At the r²SCAN + spin-orbit coupling level, ScZn$_{3}$P$_{3}$ in P6$_{3}$/mmc shows a r2SCAN band gap with spin-orbit coupling of 0.30 eV.

At the r²SCAN+rVV10 level, NpPuCl$_{5}$ in P2$_{1}$/m shows a nearest-neighbour bond length d(Np–Cl) of 2.79 Å and a nearest-neighbour bond length d(Pu–Cl) of 2.85 Å.

According to r²SCAN, Ti5In2Al in I4/mmm has an E$_{form}$ of -0.27 eV per atom.

At the r²SCAN level, Nb2VB4 in Immm shows an ε$_{2}$^inter(3 eV) of 16 and an ε$_{2}$^inter(5 eV) of 12.